Simulation summary

1. ordered BeSe0.5S0.5 in P-4m2: r2SCAN meta-GGA calculated density 3.38 g/cm³, energy above the convex hull of competing phases 16 meV per atom, energy of cohesion 4.33 eV atom⁻¹
2. Bi3LiS5 in C2/m: r2SCAN+rVV10 formation energy -0.64 eV atom⁻¹
3. zinc orthotitanate in Imma: r2SCANh, of the electrons alone, at long wavelengths optical birefringence 0.168, refractive index n 2.142 [observed: Zn2TiO4 (Fd-3m): refractive index 2.17 (at 589 nm)]
4. Bi2O2(TeO3) in P1, carriers: electrons: HSE06 with spin-orbit coupling where it matters, at 300 K m*_DOS,e (HSE06) 0.93 m₀
5. PtPdIr in P4/nmm: r2SCAN+rVV10 (remark: the magnetic order is undecided) net magnetization 0.13 μ_B/atom
6. Au3Si4P4H in P63mc: r2SCAN meta-GGA calculated density 5.65 g/cm³, energy of cohesion 3.92 eV atom⁻¹
7. ZnAg5Pd6 in Immm: r2SCAN meta-GGA r2SCAN electron-phonon resistivity at 300 K in the lowest-resistivity direction, including any SOC correction 2.57 μΩ cm
8. MoTaCN in Pmm2: r2SCAN meta-GGA volume 10.6 Å^3/atom
9. TaSn2Pb4AsO13(100) in Pc: r2SCAN meta-GGA surface energy 0.91 J/m^2
10. ordered ScTa0.25Nb0.75O4 in Pmm2: DD-RSH-CAM with spin-orbit coupling calculated Eg 5.13 eV
11. RhOs2LaB2 in Cmmm: a learned potential, on a structure that the potential relaxed and DFT didn't equilibrium volume V0 from ML force field relaxation only (no DFT relaxation) 13.63 Å^3/atom, MLIP formation energy (MLIP-relaxed structure, no DFT relaxation) -0.410 eV atom⁻¹, MLIP energy above competing phases (MLIP-relaxed structure, no DFT relaxation) 67 meV per atom
12. Ti2Co in Fd-3m: r2SCAN meta-GGA net magnetization 0.00 μ_B/atom
13. WRh2O6 in P312: r2SCAN+U net magnetization 0.00 μ_B/atom
14. MnNiAs in F-43m: r2SCAN meta-GGA net magnetization 1.34 μ_B/atom
15. ZnTeO4 in P2/c: derived from AMSET without the carriers' screening of phonons (r2SCAN's bands fitted to HSE06's, with spin-orbit coupling), and from the phonons' Boltzmann equation (r2SCAN) peak p-type ZT at 900 K with the lattice thermal conductivity scaled from 300 K 0.090
16. ordered IrSb2.25As0.75 in R3: r2SCAN meta-GGA bulk modulus 115 GPa